Simulation summary

At the DFT (PBE) level, a (1 1 0)-oriented surface of xenotime-type scandium arsenate (thickness t = 4.8 Å) shows a computed smallest direct gap of 3.183 eV. At the HSE06 hybrid DFT level, an atomically thin sheet of PtSnSSe3 (space group Pm) (4-layer stack) shows a computed smallest direct gap of 1.090 eV.